First-principles data

Calculations on the etch step (*O)3SiF + HF(g) + iPrOH(g) → (*O)2SiF2 + *OH + CH3(CH(CH3)(OH))(g) (HF breaking the Si-O back bond, with iPrOH as the proton's relay) on amorphous SiO2 with a surface OH density of 4.1 nm⁻² (at the Si that starts bonded to F at 1.58, O at 1.60, O at 1.61 and O at 1.63 Å, whose 1.61 Å bond breaks, 1.45 nm² cell) with HSE06-D3(BJ)//r2SCAN+rVV10 with a ωB97M-V cluster correction (remark: r2SCAN+rVV10 missed its lab check on barriers; a higher saddle may lie on the way; one patch of a glass that a learned potential made; one site of one small amorphous model; the reference surface relaxed to a lower form; the surface is metastable, as it has a lower form) yield an activation barrier relative to the adsorbed reactants of 1.07 eV.